Calculated properties

PtTiSi (space group Pnma) (at the lattice parameters of ZrPtSi) was studied in PBE, where its average distance from each atom to its closest neighbor equals 2.569 angstrom and its mean distance d_avg of the 15 nearest atoms from the Ti site equals 3.066 angstrom.

MoHfCN (space group R3m) (at the lattice parameters of TiMoCN) was studied in PBE, where its average distance from each atom to its closest neighbor equals 2.136 angstrom and its mean distance d_avg of the 6 nearest atoms from the Hf site equals 2.172 angstrom.